Simulation summary

Compound & Symmetry & System & Functional & Remark & Result \\
\hline
Sc3InN4 & C2/m & +1.5% biaxial strain in the (001) plane & DFT (PBE) & without LO-TO splitting & highest phonon wavenumber at q = 0 (without LO–TO splitting) 584 cm-1 \\
Ti3NbN4 & R-3m & +1.5% biaxial strain in the (0001) plane & DFT (PBEsol) & - & strain component in the direction normal to (0001) -1.201 % \\
VGe$_2$Sb & R3m, No. 160 & (0001) in-plane biaxial strain of +1.6% & DFT (PBEsol) & - & N(E) within ~0.2 eV of E$_F$ 0.765 states/eV per atom; average Fermi velocity 2.439 10⁵ m/s; strain-induced change in total energy 3.496 meV per atom; average in-plane stress (σ$_{xx}$ + σ$_{yy}$)/2 (tensile > 0) 1.869 GPa \\
PdCu2AuSn2 & I4mm & - & PET-OMat-S (machine-learned potential) & - & G$_{VRH}$ 23.85 GPa; Young's modulus E in the Hill approximation 65.94 GPa; elastic stiffness c11 117.5 GPa; elastic stiffness c12 77.98 GPa; elastic stiffness c13 80.94 GPa; elastic stiffness c33 127.1 GPa \\
Hg$_2$Zn$_3$SeTe$_4$ & Imm2, No. 44 & - & DFT (LDA) & - & lattice parameter a 4.305 Å; length of lattice vector b 4.323 Å; c-axis lattice parameter 30.52 Å; mass density 6.941 g/cm3; ⟨d$_{NN}$⟩ 2.614 Å; shortest Zn nearest-neighbour distance 2.474 Å \\
In4Ga4SSe7 & P3m1 & -1.5% biaxial strain in the (0001) plane & PBE+D3(BJ) & - & average electron effective mass 0.12 mₑ \\
Pt$_6$AgIn & P4/mmm, No. 123 & (110) in-plane biaxial strain of -1% & DFT (r2SCAN) & - & N(E) within ~0.2 eV of E$_F$ 0.850 states/eV per atom; strain-induced change in total energy 2.443 meV per atom; average in-plane stress (σ$_{xx}$ + σ$_{yy}$)/2 (tensile > 0) -2.451 GPa \\
MnSTe & P$\bar{6}$m2, No. 187 & - & vdW-DF-C09 & - & net magnetic moment μ 0.40 μ_B/atom \\